Calculated properties

sodium copper arsenide (NaCu4As2) in R-3m; r2SCAN; formation enthalpy -0.19 eV atom⁻¹
Y2Ti2O5S2 in I4/mmm; r2SCAN; formation enthalpy -3.20 eV atom⁻¹
rubidium samarium telluride (RbSmTe2) in R-3m; r²SCAN+rVV10; formation enthalpy -1.67 eV atom⁻¹
Ba2P7Cl in P21/m; r²SCAN+rVV10; formation enthalpy -1.00 eV atom⁻¹
CsMnI3 (cesium manganese iodide) in P63/mmc; r²SCAN+U+rVV10; formation enthalpy -1.26 eV atom⁻¹
FeSb2F8 in P-1; r²SCAN+U+rVV10; formation enthalpy -2.48 eV atom⁻¹
brucite (magnesium hydroxide); r²SCAN+rVV10; formation enthalpy -1.91 eV atom⁻¹; vs experimental value: formation enthalpy -925 kJ/mol (298 K)
La3PtGa5O14 in P321; r2SCAN; formation enthalpy -2.48 eV atom⁻¹